First-principles data

An O atom (neighbours Zn at 1.92 Å (which has 4 O), Zn at 1.94 Å (4 O), Zn at 2.04 Å (4 O), Zn at 2.11 Å (5 O)) in amorphous In-Zn-O with In:Zn = 1:5 (non-defective cell, melt-quench realization 5, spectrum broadened by 1 eV, photon energies calibrated using the experimental ZnO peak) was studied in LAK with a full core hole on r2SCAN geometries (remark: such values missed their lab check; a learned potential made the glass), where its onset of the O K-edge absorption (where the cross-section reaches 0.25 Mb) equals 531.88 eV, its centroid of the O K-edge absorption (over 528 to 548 eV) equals 538.57 eV, its peak energy of the O K-edge absorption (1st of 2 peaks) equals 534.0 eV and its peak energy of the O K-edge absorption (2nd of 2 peaks) equals 545.8 eV.

An O atom (neighbours Ga at 1.90 Å (which has 4 O), Zn at 2.03 Å (4 O), Zn at 2.14 Å (4 O), In at 2.17 Å (4 O)) in amorphous In-Ga-Zn-O (In:Ga:Zn = 1:1:4) (non-defective cell, melt-quench realization 6, spectrum broadened by 1 eV, photon energies calibrated using the experimental ZnO peak) was studied in r2SCAN with half a core hole (remark: such values missed their lab check; a learned potential made the glass), where its onset of the O K-edge absorption (where the cross-section reaches 0.25 Mb) equals 531.76 eV, its centroid of the O K-edge absorption (over 528 to 548 eV) equals 538.69 eV, its peak energy of the O K-edge absorption (1st of 4 peaks) equals 535.2 eV, its peak energy of the O K-edge absorption (2nd of 4 peaks) equals 537.5 eV, its peak energy of the O K-edge absorption (3rd of 4 peaks) equals 541.9 eV and its peak energy of the O K-edge absorption (4th of 4 peaks) equals 544.0 eV.

An O atom (neighbours Ga at 1.85 Å (which has 4 O), Ga at 1.91 Å (4 O), Zn at 2.11 Å (4 O); 1.55 Å from the defect) at an O vacancy (charge +2; the missing O was bonded to 2 Ga and 2 Zn; nearest metals Ga at 1.8 Å, Ga at 2.0 Å, Zn at 2.1 Å, Zn at 2.6 Å and Zn at 3.4 Å) in amorphous Ga-Zn oxide (Ga:Zn = 1:1) (1 eV broadening, energy scale calibrated to ZnO's measured peak) was studied in LAK with a full core hole on r2SCAN geometries (remark: such values missed their lab check; a learned potential made the glass), where its onset of the O K-edge absorption (where the cross-section reaches 0.25 Mb) equals 532.35 eV, its centroid of the O K-edge absorption (over 528 to 548 eV) equals 538.29 eV, its peak energy of the O K-edge absorption (1st of 2 peaks) equals 534.0 eV and its peak energy of the O K-edge absorption (2nd of 2 peaks) equals 542.0 eV.

An O atom (neighbours Ga at 1.90 Å (which has 4 O), Zn at 1.99 Å (4 O), Zn at 2.00 Å (5 O), In at 2.19 Å (5 O)) in amorphous In-Ga-Zn oxide (In:Ga:Zn = 1:2:1) (defect-free, quenched sample 5, rearranged to a lower form, 1 eV broadening, energy scale calibrated to ZnO's measured peak) was studied in LAK with a full core hole on r2SCAN geometries (remark: such values missed their lab check; a learned potential made the glass), where its onset of the O K-edge absorption (where the cross-section reaches 0.25 Mb) equals 532.37 eV, its centroid of the O K-edge absorption (over 528 to 548 eV) equals 538.87 eV, its peak energy of the O K-edge absorption (1st of 2 peaks) equals 534.8 eV and its peak energy of the O K-edge absorption (2nd of 2 peaks) equals 541.3 eV.

An O atom (neighbours Ga at 1.90 Å (which has 4 O), Ga at 2.02 Å (5 O), In at 2.03 Å (4 O), Zn at 2.36 Å (5 O)) in InGaZnO4 quenched into the amorphous state at 3 K ps⁻¹ (non-defective cell, melt-quench realization 5, spectrum broadened by 1 eV, photon energies calibrated using the experimental ZnO peak) was studied in LAK with a full core hole on r2SCAN geometries (remark: such values missed their lab check; a learned potential made the glass), where its onset of the O K-edge absorption (where the cross-section reaches 0.25 Mb) equals 531.20 eV, its centroid of the O K-edge absorption (over 528 to 548 eV) equals 538.65 eV, its peak energy of the O K-edge absorption (1st of 2 peaks) equals 535.5 eV and its peak energy of the O K-edge absorption (2nd of 2 peaks) equals 542.9 eV.

An O atom (neighbours Ga at 1.96 Å (which has 4 O), Ga at 2.02 Å (5 O), In at 2.19 Å (6 O), In at 2.35 Å (6 O)) in amorphous In-Ga-Zn-O (In:Ga:Zn = 2:3:1) (non-defective cell, melt-quench realization 3, spectrum broadened by 1 eV, photon energies calibrated using the experimental ZnO peak) was studied in r2SCAN with half a core hole (remark: such values missed their lab check; a learned potential made the glass), where its onset of the O K-edge absorption (where the cross-section reaches 0.25 Mb) equals 532.17 eV, its centroid of the O K-edge absorption (over 528 to 548 eV) equals 538.54 eV, its peak energy of the O K-edge absorption (1st of 2 peaks) equals 534.0 eV and its peak energy of the O K-edge absorption (2nd of 2 peaks) equals 539.3 eV.

Within r2SCAN with a full core hole, an O atom (neighbours In at 2.09 Å (which has 5 O), In at 2.12 Å (5 O), In at 2.13 Å (6 O)) in amorphous In-Zn-O with In:Zn = 2:1 (non-defective cell, melt-quench realization 1, spectrum broadened by 1 eV, photon energies calibrated using the experimental ZnO peak) (remark: such values missed their lab check; a learned potential made the glass) is found to have an onset of the O K-edge absorption (where the cross-section reaches 0.25 Mb) of 531.12 eV, a centroid of the O K-edge absorption (over 528 to 548 eV) of 538.21 eV, a peak energy of the O K-edge absorption (1st of 2 peaks) of 532.8 eV and a peak energy of the O K-edge absorption (2nd of 2 peaks) of 538.7 eV.

An O atom (neighbours Zn at 1.86 Å (which has 4 O), Zn at 1.90 Å (4 O), In at 2.09 Å (5 O)) in amorphous In-Ga-Zn-O (In:Ga:Zn = 2:1:3) (non-defective cell, melt-quench realization 3, spectrum broadened by 1 eV, photon energies calibrated using the experimental ZnO peak) was studied in r2SCAN with a full core hole (remark: such values missed their lab check; a learned potential made the glass), where its onset of the O K-edge absorption (where the cross-section reaches 0.25 Mb) equals 531.66 eV, its centroid of the O K-edge absorption (over 528 to 548 eV) equals 538.41 eV, its peak energy of the O K-edge absorption (1st of 3 peaks) equals 534.7 eV, its peak energy of the O K-edge absorption (2nd of 3 peaks) equals 538.0 eV and its peak energy of the O K-edge absorption (3rd of 3 peaks) equals 544.1 eV.

Within r2SCAN with half a core hole, an O atom (neighbours Ga at 1.87 Å (which has 4 O), Zn at 2.19 Å (4 O), In at 2.31 Å (5 O), In at 2.35 Å (5 O); 2.79 Å from the defect) at an O vacancy (charge +2; the missing O was bonded to 3 In and 1 Zn; nearest metals In at 2.4 Å, In at 2.4 Å, In at 2.4 Å, Zn at 2.9 Å and In at 3.2 Å) in amorphous In-Ga-Zn-O (In:Ga:Zn = 3:1:2) (broadening width 1 eV, energies corrected to reproduce the experimental peak in ZnO) (remark: such values missed their lab check; a learned potential made the glass) is found to have an onset of the O K-edge absorption (where the cross-section reaches 0.25 Mb) of 531.25 eV, a centroid of the O K-edge absorption (over 528 to 548 eV) of 538.51 eV, a peak energy of the O K-edge absorption (1st of 3 peaks) of 533.8 eV, a peak energy of the O K-edge absorption (2nd of 3 peaks) of 540.3 eV and a peak energy of the O K-edge absorption (3rd of 3 peaks) of 545.5 eV.

An O atom (neighbours Ga at 1.84 Å (which has 4 O), Zn at 1.92 Å (4 O), Zn at 1.92 Å (4 O)) in amorphous Ga-Zn-O with Ga:Zn = 1:2 (non-defective cell, melt-quench realization 6, spectrum broadened by 1 eV, photon energies calibrated using the experimental ZnO peak) was studied in r2SCAN with a full core hole (remark: such values missed their lab check; a learned potential made the glass), where its onset of the O K-edge absorption (where the cross-section reaches 0.25 Mb) equals 532.09 eV, its centroid of the O K-edge absorption (over 528 to 548 eV) equals 538.63 eV, its peak energy of the O K-edge absorption (1st of 2 peaks) equals 534.5 eV and its peak energy of the O K-edge absorption (2nd of 2 peaks) equals 538.6 eV.

Within r2SCAN with a full core hole, an O atom (neighbours Ga at 1.83 Å (which has 4 O), Zn at 1.91 Å (4 O), Zn at 1.94 Å (4 O)) in amorphous Ga-Zn-O with Ga:Zn = 1:5 (non-defective cell, melt-quench realization 5, spectrum broadened by 1 eV, photon energies calibrated using the experimental ZnO peak) (remark: such values missed their lab check; a learned potential made the glass) is found to have an onset of the O K-edge absorption (where the cross-section reaches 0.25 Mb) of 531.96 eV, a centroid of the O K-edge absorption (over 528 to 548 eV) of 538.75 eV, a peak energy of the O K-edge absorption (1st of 3 peaks) of 533.7 eV, a peak energy of the O K-edge absorption (2nd of 3 peaks) of 537.4 eV and a peak energy of the O K-edge absorption (3rd of 3 peaks) of 543.0 eV.

An O atom (neighbours Ga at 1.87 Å (which has 4 O), In at 2.18 Å (6 O), In at 2.28 Å (6 O), In at 2.31 Å (6 O)) in amorphous In-Ga-Zn-O (In:Ga:Zn = 3:2:1) (non-defective cell, melt-quench realization 5, spectrum broadened by 1 eV, photon energies calibrated using the experimental ZnO peak) was studied in r2SCAN with a full core hole (remark: such values missed their lab check; a learned potential made the glass), where its onset of the O K-edge absorption (where the cross-section reaches 0.25 Mb) equals 532.21 eV, its centroid of the O K-edge absorption (over 528 to 548 eV) equals 538.45 eV, its peak energy of the O K-edge absorption (1st of 2 peaks) equals 534.0 eV and its peak energy of the O K-edge absorption (2nd of 2 peaks) equals 538.3 eV.

Within LAK with a full core hole on r2SCAN geometries, an O atom (neighbours In at 2.05 Å (which has 5 O), In at 2.09 Å (6 O), In at 2.10 Å (4 O); 2.18 Å from the defect) at an O vacancy (charge +2; the missing O was bonded to 4 In; nearest metals In at 2.2 Å, In at 2.4 Å, In at 2.7 Å, In at 2.8 Å and In at 3.5 Å) in amorphous In-Ga-Zn oxide (In:Ga:Zn = 10:1:1) (1 eV broadening, energy scale calibrated to ZnO's measured peak) (remark: such values missed their lab check; a learned potential made the glass) is found to have an onset of the O K-edge absorption (where the cross-section reaches 0.25 Mb) of 530.69 eV, a centroid of the O K-edge absorption (over 528 to 548 eV) of 538.71 eV, a peak energy of the O K-edge absorption (1st of 5 peaks) of 531.7 eV, a peak energy of the O K-edge absorption (2nd of 5 peaks) of 536.4 eV, a peak energy of the O K-edge absorption (3rd of 5 peaks) of 538.6 eV and a peak energy of the O K-edge absorption (4th of 5 peaks) of 543.5 eV.

The mean spectrum of 8 random O atoms in amorphous In2O3 (non-defective cell, melt-quench realization 5, spectrum broadened by 1 eV, photon energies calibrated using the experimental ZnO peak) was studied in r2SCAN with a full core hole (remark: such values missed their lab check; a learned potential made the glass), where its onset of the O K-edge absorption (where the cross-section reaches 0.25 Mb) equals 531.42 eV, its centroid of the O K-edge absorption (over 528 to 548 eV) equals 538.19 eV, its peak energy of the O K-edge absorption (1st of 2 peaks) equals 533.3 eV and its peak energy of the O K-edge absorption (2nd of 2 peaks) equals 539.4 eV.

An O atom (neighbours In at 2.15 Å (which has 5 O), In at 2.19 Å (5 O), In at 2.23 Å (5 O), In at 2.62 Å (5 O); 1.94 Å from the defect) at an O vacancy (charge 0; the missing O was bonded to 4 In; nearest metals In at 2.0 Å, In at 2.1 Å, In at 2.3 Å, In at 2.4 Å and In at 3.5 Å) in amorphous In-Zn oxide (In:Zn = 5:1) (1 eV broadening, energy scale calibrated to ZnO's measured peak) was studied in r2SCAN with a full core hole (remark: such values missed their lab check; a learned potential made the glass; it may ionize in a larger cell), where its onset of the O K-edge absorption (where the cross-section reaches 0.25 Mb) equals 530.88 eV, its centroid of the O K-edge absorption (over 528 to 548 eV) equals 537.72 eV, its peak energy of the O K-edge absorption (1st of 2 peaks) equals 532.9 eV and its peak energy of the O K-edge absorption (2nd of 2 peaks) equals 538.1 eV.

Within r2SCAN with a full core hole, an O atom (neighbours Ga at 1.89 Å (which has 4 O), In at 2.11 Å (5 O), Ga at 2.16 Å (5 O), In at 2.21 Å (6 O)) in amorphous In-Ga-Zn oxide (In:Ga:Zn = 1:4:1) (defect-free, quenched sample 2, 1 eV broadening, energy scale calibrated to ZnO's measured peak) (remark: such values missed their lab check; a learned potential made the glass) is found to have an onset of the O K-edge absorption (where the cross-section reaches 0.25 Mb) of 532.36 eV, a centroid of the O K-edge absorption (over 528 to 548 eV) of 538.74 eV, a peak energy of the O K-edge absorption (1st of 4 peaks) of 534.6 eV, a peak energy of the O K-edge absorption (2nd of 4 peaks) of 537.2 eV, a peak energy of the O K-edge absorption (3rd of 4 peaks) of 540.5 eV and a peak energy of the O K-edge absorption (4th of 4 peaks) of 546.8 eV.

An O atom (neighbours Ga at 1.81 Å (which has 4 O), Ga at 1.84 Å (4 O), In at 2.25 Å (6 O)) in amorphous In-Ga-O with In:Ga = 1:5 (non-defective cell, melt-quench realization 8, spectrum broadened by 1 eV, photon energies calibrated using the experimental ZnO peak) was studied in r2SCAN with a full core hole (remark: such values missed their lab check; a learned potential made the glass), where its onset of the O K-edge absorption (where the cross-section reaches 0.25 Mb) equals 532.56 eV, its centroid of the O K-edge absorption (over 528 to 548 eV) equals 538.66 eV, its peak energy of the O K-edge absorption (1st of 2 peaks) equals 534.2 eV and its peak energy of the O K-edge absorption (2nd of 2 peaks) equals 537.2 eV.

An O atom (neighbours Ga at 1.82 Å (which has 5 O), In at 2.15 Å (6 O), In at 2.30 Å (6 O), In at 2.53 Å (6 O)) in amorphous In-Ga-Zn oxide (In:Ga:Zn = 2:1:1) (defect-free, quenched sample 8, 1 eV broadening, energy scale calibrated to ZnO's measured peak) was studied in r2SCAN with a full core hole (remark: such values missed their lab check; a learned potential made the glass), where its onset of the O K-edge absorption (where the cross-section reaches 0.25 Mb) equals 531.94 eV, its centroid of the O K-edge absorption (over 528 to 548 eV) equals 538.55 eV, its peak energy of the O K-edge absorption (1st of 3 peaks) equals 533.5 eV, its peak energy of the O K-edge absorption (2nd of 3 peaks) equals 538.5 eV and its peak energy of the O K-edge absorption (3rd of 3 peaks) equals 545.5 eV.

An O atom (neighbours Ga at 2.00 Å (which has 5 O), In at 2.03 Å (5 O), In at 2.22 Å (6 O); 2.71 Å from the defect) at an O vacancy (charge 0; the missing O was bonded to 2 In and 1 Ga; nearest metals In at 1.7 Å, Ga at 1.9 Å, In at 2.4 Å, In at 3.4 Å and In at 3.4 Å) in amorphous In-Ga oxide (In:Ga = 2:1) (1 eV broadening, energy scale calibrated to ZnO's measured peak) was studied in r2SCAN with a full core hole (remark: such values missed their lab check; a learned potential made the glass; it may ionize in a larger cell), where its onset of the O K-edge absorption (where the cross-section reaches 0.25 Mb) equals 530.94 eV, its centroid of the O K-edge absorption (over 528 to 548 eV) equals 538.19 eV, its peak energy of the O K-edge absorption (1st of 3 peaks) equals 533.3 eV, its peak energy of the O K-edge absorption (2nd of 3 peaks) equals 537.7 eV and its peak energy of the O K-edge absorption (3rd of 3 peaks) equals 545.3 eV.

Within r2SCAN with half a core hole, an O atom (neighbours Ga at 1.81 Å (which has 4 O), Ga at 1.89 Å (5 O), Ga at 2.03 Å (5 O); 2.26 Å from the defect) at an O vacancy (charge +2; the missing O was bonded to 3 Ga; nearest metals Ga at 2.2 Å, Ga at 2.5 Å, Ga at 2.6 Å, Ga at 3.1 Å and Zn at 3.1 Å) in amorphous Ga-Zn-O with Ga:Zn = 5:1 (broadening width 1 eV, energies corrected to reproduce the experimental peak in ZnO) (remark: such values missed their lab check; a learned potential made the glass) is found to have an onset of the O K-edge absorption (where the cross-section reaches 0.25 Mb) of 532.43 eV, a centroid of the O K-edge absorption (over 528 to 548 eV) of 539.57 eV, a peak energy of the O K-edge absorption (1st of 3 peaks) of 534.7 eV, a peak energy of the O K-edge absorption (2nd of 3 peaks) of 541.3 eV and a peak energy of the O K-edge absorption (3rd of 3 peaks) of 545.7 eV.

An O atom (neighbours In at 2.08 Å (which has 4 O), In at 2.26 Å (4 O), In at 2.26 Å (6 O); 2.29 Å from the defect) at an O vacancy (charge 0; the missing O was bonded to 4 In; nearest metals In at 1.8 Å, In at 1.9 Å, In at 2.3 Å, In at 2.8 Å and Zn at 3.8 Å) in amorphous In-Ga-Zn-O (In:Ga:Zn = 3:1:1) (broadening width 1 eV, energies corrected to reproduce the experimental peak in ZnO) was studied in r2SCAN with a full core hole (remark: such values missed their lab check; a learned potential made the glass; the structure isn't a minimum in HSE06; includes a lasting rearrangement of the glass), where its onset of the O K-edge absorption (where the cross-section reaches 0.25 Mb) equals 529.81 eV, its centroid of the O K-edge absorption (over 528 to 548 eV) equals 537.99 eV, its peak energy of the O K-edge absorption (1st of 4 peaks) equals 530.5 eV, its peak energy of the O K-edge absorption (2nd of 4 peaks) equals 532.6 eV, its peak energy of the O K-edge absorption (3rd of 4 peaks) equals 534.5 eV and its peak energy of the O K-edge absorption (4th of 4 peaks) equals 538.9 eV.

An O atom (neighbours Ga at 1.82 Å (which has 4 O), Ga at 1.84 Å (5 O), Ga at 2.34 Å (4 O); 2.8 Å from the defect) at an O vacancy (charge 0; the missing O was bonded to 3 Ga; nearest metals Ga at 1.7 Å, Ga at 1.7 Å, Ga at 2.1 Å, Ga at 3.1 Å and Ga at 3.2 Å) in amorphous Ga2O3 (1 eV broadening, energy scale calibrated to ZnO's measured peak) was studied in r2SCAN with half a core hole (remark: such values missed their lab check; a learned potential made the glass), where its onset of the O K-edge absorption (where the cross-section reaches 0.25 Mb) equals 532.17 eV, its centroid of the O K-edge absorption (over 528 to 548 eV) equals 538.61 eV, its peak energy of the O K-edge absorption (1st of 3 peaks) equals 534.6 eV, its peak energy of the O K-edge absorption (2nd of 3 peaks) equals 537.2 eV and its peak energy of the O K-edge absorption (3rd of 3 peaks) equals 540.0 eV.

An O atom (neighbours Ga at 1.82 Å (which has 4 O), Zn at 1.88 Å (4 O), Zn at 1.97 Å (4 O)) in amorphous Ga-Zn-O with Ga:Zn = 2:1 (non-defective cell, melt-quench realization 1, spectrum broadened by 1 eV, photon energies calibrated using the experimental ZnO peak) was studied in LAK with a full core hole on r2SCAN geometries (remark: such values missed their lab check; a learned potential made the glass), where its onset of the O K-edge absorption (where the cross-section reaches 0.25 Mb) equals 531.86 eV, its centroid of the O K-edge absorption (over 528 to 548 eV) equals 538.79 eV, its peak energy of the O K-edge absorption (1st of 4 peaks) equals 534.9 eV, its peak energy of the O K-edge absorption (2nd of 4 peaks) equals 537.2 eV, its peak energy of the O K-edge absorption (3rd of 4 peaks) equals 539.1 eV and its peak energy of the O K-edge absorption (4th of 4 peaks) equals 542.6 eV.

Within r2SCAN with a full core hole, an O atom (of a hydroxyl; neighbours In at 2.24 Å (which has 6 O), In at 2.40 Å (6 O), In at 2.47 Å (6 O); H at 0.977 Å; 0.98 Å from the defect) at interstitial H (charge +1; as a hydroxyl; nearest metals In at 2.4 Å, In at 2.6 Å, In at 2.6 Å, In at 2.8 Å and In at 2.9 Å) in amorphous In-Ga oxide (In:Ga = 3:1) (1 eV broadening, energy scale calibrated to ZnO's measured peak) (remark: such values missed their lab check; a learned potential made the glass) is found to have an onset of the O K-edge absorption (where the cross-section reaches 0.25 Mb) of 532.79 eV, a centroid of the O K-edge absorption (over 528 to 548 eV) of 538.93 eV, a peak energy of the O K-edge absorption (1st of 4 peaks) of 534.2 eV, a peak energy of the O K-edge absorption (2nd of 4 peaks) of 537.5 eV, a peak energy of the O K-edge absorption (3rd of 4 peaks) of 540.3 eV and a peak energy of the O K-edge absorption (4th of 4 peaks) of 544.1 eV.